DFT (r2SCAN) run on the bcc Mo(110) / Al3-terminated C15 Al2Ca(111) junction, listed from the bottom up, matched at 12:3 surface cells, strained by up to 2.6%, close-packed rows parallel (remark: an idealized interface) finished: interlayer spacing between the lower Mo and the upper Al2Ca = 2.15 Å, minimum Mo-Al interatomic distance, lower Mo to upper Al2Ca = 2.61 Å, minimum Mo-Ca interatomic distance, lower Mo to upper Al2Ca = 3.75 Å
ωB97M-V//ωB97X-D3(BJ) run on the gas-phase dissociative electron attachment e⁻ + In(acac) → In + acac⁻, acac: acetylacetonato (remark: not checked against measurements) finished: thermodynamic threshold energy at 0 K = 1.13 eV
PBEsol on r2SCAN geometries run on an extra Ca atom in amorphous SiOₓ with x = 1.5, mean over cells' lowest sites (remark: not checked against measurements; the glass is a bond-switching model) finished: ε(+/2+) − Ev = 1.24 eV
DFT-LDA run on rutile TiO2:Mg (1 Mg_Ti + 1 Mg_i per 16 f.u.), most stable of the configurations tested, unstressed, monoclinic Cm, axes as in ideal rutile with a ≤ b (remark: not checked against measurements; the rutile cell can't hold a distortion that may lower it; undoped rutile TiO2 comes out much too soft; includes local shifts around the defects) finished: average Ti polar off-centering along a = 0.000 Å, mean polar off-centring of titanium along the b axis = 0.010 Å, mean Ti polar displacement along the c axis = 0.000 Å, ionic contribution to the polarization based on formal charges = 1.7 μC/cm2
r2SCAN+rVV10 run on Hf0.5Zr0.5O2 (polar orthorhombic Pca2₁) doped with Sc on 6.25% of the cation sublattice and charge-balanced by vacancies on 1.56% of O sites, in-plane cell vectors of the polar phase's (001) plane scaled by -2% biaxial strain, own orientation of lowest energy, one special quasi-random Hf15Zr15Sc2O63 cell finished: effective coordination number of O = 3.4, d_mean(O), bond length = 2.132 Å
HSE06 ΔSCF on r2SCAN geometries run on amorphous GaZnO_x (Ga/Zn = 1/5), O atom (neighbours Zn at 1.92 Å (which has 4 O), Zn at 1.95 Å (4 O), Zn at 1.96 Å (4 O), Zn at 2.10 Å (3 O); 2.55 Å from the defect) at interstitial H (charge -1; as H on metal; nearest metals Zn at 1.7 Å, Zn at 2.0 Å, Zn at 2.2 Å, Zn at 3.0 Å and Ga at 3.2 Å) (remark: not checked against measurements; a learned potential made the glass; usually not the lowest form at this charge; without the cell's charged background, about 0.2 eV higher per unit of positive charge) finished: O 1s binding energy relative to the average for oxygen in the defect-free film = -0.56 eV
B2GP-PLYP-D3(BJ)//ωB97X-D3(BJ) run on gas-phase ionizing electron–SiF3(NiPr2) collision yielding SiF3 + NiPr2⁺ + 2e (fragment ion rearranged) (remark: not checked against measurements) finished: thermodynamic threshold energy at 0 K = 9.55 eV
r2SCAN+rVV10 run on a-HfO2 (6.7 OH/nm²), reaction Hf(NEtMe)4 → HfC12H32N4(H)* (in which the surface's O-H bond parts, with what it took from the surface in brackets; Hf(NEtMe)4 = tetrakis(ethylmethylamido)hafnium) at a full inhibitor layer of acetylacetone (enol) (bound by Hacac + OH* → C5H7O2* + H2O; 3.3 per nm²), less one molecule per cell,, cell footprint 1.19 nm² (remark: not checked against measurements; one patch of a glass that a learned potential made) finished: TS energy relative to separated reactants = 0.08 eV, change in transition-state energy on inhibition, inhibited minus uninhibited, most favourable site on each surface = 1.69 eV
r2SCAN+rVV10//rev-vdW-DF2 run on surface reaction CH3NH2(a) → CH3NH(a) + H(a) on the Si termination of hexagonal MoSi2(10-11) (remark: the same calculation in rev-vdW-DF2 missed its lab check) finished: activation barrier relative to the adsorbed reactant = 0.99 eV, saddle-point energy with respect to the gaseous reactant = -0.45 eV
LDA on r2SCAN+rVV10 geometries run on the 180° domain wall on (21-30) in wurtzite ZnS, an IDB* with a kink every 2½ cells, whose step moves those kinks, at +4% biaxial strain across the polar axis (remark: not checked against measurements) finished: domain wall formation energy per unit area = 143.2 mJ/m², domain-wall migration barrier per unit area = 75.7 mJ/m²
HSE06 (relaxed in HSE06) run on N_O in amorphous In-Zn oxide (In:Zn = 2:1), fourfold oxygen site, bonds before substitution 2.09, 2.22 and 2.25 Å to In and 2.47 Å to Zn, εF at the CBM, ½N2 and ½O2 as references (remark: a learned potential made the glass; not checked against measurements, and a related check on crystals missed; one site in one model) finished: energy of formation for charge state +1 = 3.65 eV, energy of formation for charge state 0 = 4.70 eV
DFT (r2SCAN) run on amorphous In-Ga oxide (In:Ga = 1:1), In atom (neighbours O at 2.03, 2.05, 2.13 and 2.17 Å; nearest metal Ga at 3.29 Å; 4.56 Å from the defect) at an O vacancy holding two H (charge +1; as H2; the missing O was bonded to 3 Ga; nearest metals Ga at 1.8 Å, Ga at 2.2 Å, Ga at 2.3 Å, Ga at 3.3 Å and In at 3.4 Å) (remark: not checked against measurements; a learned potential made the glass; it may ionize in a larger cell; this method's Ga and In couplings were 30 to 70% too small in two measured radicals; the isotropic part lacks core polarization; this form is never the stable one in HSE06) finished: isotropic hyperfine constant A_iso of ¹¹⁵In = 83.4 MHz, smallest-magnitude eigenvalue of the In-115 hyperfine matrix = 82.8 MHz, middle eigenvalue of the In-115 hyperfine matrix (ordered by magnitude) = 82.9 MHz, principal hyperfine parameter Aii of ¹¹⁵In (largest in magnitude) = 84.5 MHz
ωB97M-V//r2SCAN+rVV10 run on BCl3 on freestanding 1L-WS2, non-dissociative adsorption, θ = 0.72 nm⁻² (remark: not checked against measurements) finished: adsorption energy (negative if bound) = -0.44 eV
PBE0-D3(BJ) run on gas-phase reaction Ta(OMe)5 → Ta(OMe)4 + OMe (remark: not checked against measurements) finished: BDE_298 = 406.6 kJ mol⁻¹, ΔS(298 K, 1 bar) for the reaction = 189 J/(mol K)
HSE06-D3(BJ)//r2SCAN+rVV10 run on methylated a-SiO2 representing SiOCH, with surface densities of 2.8 nm⁻² for Si-CH3 and 1.4 nm⁻² for OH, reaction O-H* + SiCl4 → O-SiCl3* + HCl, cell footprint 1.45 nm² (remark: not checked against measurements; one patch of a glass that a learned potential made; the slab may have a lower form) finished: energy of the adsorbed products relative to the separated reactants = -0.88 eV, ΔE, separated reactants → separated products = -0.60 eV, by-product desorption energy = 0.28 eV
r2SCAN+rVV10 run on mono-H-terminated Si(110), one H per top-layer Si, etch step (*Si)(*SiH)SiF2 + H2O(g) → (*Si)SiF2(OH) + *SiH2 (H2O breaking the Si-Si chain bond; once the site has reacted with 1 HF), simulation cell with a 1.25 nm² cross-section parallel to the surface (remark: not checked against measurements) finished: ΔE_ads before reaction (negative if bound) = -0.25 eV, ΔE_rxn (separated reactants → product) = -0.21 eV, energy of reaction at the most stable site found, referenced to the separated reactants = -0.50 eV
DFT (r2SCAN) run on amorphous In-Ga-Zn-O (In:Ga:Zn = 1:2:1), In atom (bonded to 6 O at 2.11 to 2.30 Å), quenched sample no. 1, free of defects (remark: such values missed their lab check, which had only other elements; a learned potential made the glass) finished: ¹¹⁵In quadrupolar coupling constant C_Q = -90 MHz, quadrupolar asymmetry parameter ηQ = 0.76
rev-vdW-DF2//r2SCAN+rVV10 run on HfF4 (100) with one HfF4 unit added, reaction HfCl* + 3 F* → HfF3Cl(g) at the added Hf atom (originally bonded to 6 F), simulation cell with a 1.52 nm² cross-section parallel to the surface (remark: not checked against measurements) finished: energy required for desorption of the etch product = 1.32 eV
hybrid DFT (HSE06) run on Hf0.25Zr0.75O2 (polar orthorhombic Pca2₁) doped with Gd on 12.5% of the cation sublattice and charge-balanced by vacancies on 3.12% of O sites, fully relaxed Zr21Hf7Gd4O62 supercell, one special quasi-random structure (remark: not checked against measurements; the polar phase is strongly distorted; a more distorted form of the stress-free polar phase is lower; uncertain, as one strain is very soft) finished: Hill-averaged bulk modulus = 179 GPa, Hill-averaged shear modulus = 65 GPa
LAK on r2SCAN geometries run on amorphous In-Ga-Zn oxide (In:Ga:Zn = 4:2:3), O atom (neighbours Ga at 1.90 Å (which has 4 O), Ga at 1.92 Å (4 O), In at 2.17 Å (3 O); 3.79 Å from the defect) at an O vacancy holding one H (charge 0; as H on metal; the missing O was bonded to 2 In and 1 Zn; nearest metals In at 1.8 Å, Zn at 2.0 Å, In at 2.2 Å, In at 3.5 Å and Ga at 3.5 Å) (remark: a learned potential made the glass; it may ionize in a larger cell; this form is never the stable one in HSE06) finished: Ns↑ − Ns↓ in the atom's PAW sphere = 0.004 electrons, α minus β p-electron population in the atom's PAW sphere = 0.041 electrons
B2GP-PLYP-D3(BJ)//ωB97X-D3(BJ) run on gaseous InCpCl2, name: dichloro(cyclopentadienyl)indium (remark: not checked against measurements) finished: vertical ionization potential = 9.15 eV, AIE (cation rearranges) = 8.47 eV, vertical electron affinity = 0.57 eV, adiabatic electron affinity (anion optimises to a rearranged structure) = 1.96 eV, vertical detachment energy of the rearranged anion = 3.27 eV
r2SCAN+rVV10 run on a free-standing (11-20) film of 10 cation layers cut from wurtzite (P63mc) GaN, with 3 H2O taken up on each face per 29 Å² cell (remark: not checked against measurements; some molecules are loosely bound and turn easily; sensitive to the arrangement of H) finished: layer-averaged bond length for cation layer 7 (layer 1 at the face with the higher vacuum level) = 1.947 Å, layer-averaged bond length for cation layer 8 (layer 1 at the face with the higher vacuum level) = 1.951 Å, layer-averaged bond length for cation layer 9 (layer 1 at the face with the higher vacuum level) = 1.934 Å, layer-averaged bond length for cation layer 10 (layer 1 at the face with the higher vacuum level) = 1.894 Å
detailed balance with unit sticking on r2SCAN+rVV10//rev-vdW-DF2 run on C2H4* on W(110) (remark: the same calculation in rev-vdW-DF2 missed its lab check on binding energies) finished: desorption rate constant at 200 °C, log10(k/s⁻¹) = -6.9, desorption rate constant at 300 °C, log10(k/s⁻¹) = -2.7, desorption rate constant at 400 °C, log10(k/s⁻¹) = 0.2
HISS run on alpha-Al2O3 (No. 167), Au(i) defect, net magnetization 0 μB (q = +5), 1 μB (q = +4) (remark: the same atoms are lower as another defect; one charge is never the lowest (negative U); an unsure charge correction; such values missed their lab check) finished: photoluminescence linewidth at 0 K for recombination of a conduction-band electron with the defect in charge state +5 = 0.87 eV